Formula, Symmetry, Method, DOS within ~0.2 eV of EF [states/eV per atom], Spin polarization around the Fermi energy [%], Maximum local spin moment [μB]
Fe5Co3PtNi, Amm2, LDA (VWN), 1.243, -13.55, 2.521